crystal; space group; method; result
In₄Ti₅Hf; P4/mmm; DFT (r2SCAN); "NN Hf–Hf separation 3.00 angstrom; NN In–In separation 3.00 angstrom; NN Ti–Ti separation 3.00 angstrom"
CsCdIBr2; P21/m; hybrid DFT (HSE06); "calculated min. direct gap 4.00 eV; calculated energy gap including spin-orbit interaction 3.71 eV; calculated SOC-corrected minimum direct gap 3.71 eV"
ThCeSr₂P₄; P2/m; r2SCAN+rVV10; effective mass of electrons 18.00 mₑ
TaMn4Ir; F-43m; DFT (r2SCAN); "mean Bader atomic volume of tantalum 14.5 Å3; mean Bader atomic volume of manganese 11.5 Å3; mean Bader atomic volume of iridium 21.0 Å3"
SrIrGaSn; R3m; DFT (r2SCAN); "spectral width of the hyperbolic regime 0.00 eV; average interband ε₂ between 800 and 2500 nm 19"
Mg₂VO₅B; Pbam; r2SCAN+U; formation energy -2.88 eV per atom
W₂Si; I4/mcm; DFT (r2SCAN); "NN Si–Si separation 2.45 angstrom; shortest W–Si bond length 2.55 angstrom"
LaPtGa2; Cmcm; DFT (r2SCAN); "La 5d projected DOS at the Fermi level (states/eV per La atom) 0.81; La 4f projected DOS at the Fermi level (states/eV per La atom) 0.12; Pt 5d projected DOS at the Fermi level (states/eV per Pt atom) 0.29; Ga 4s projected DOS at the Fermi level (states/eV per Ga atom) 0.038; Ga 4p projected DOS at the Fermi level (states/eV per Ga atom) 0.63"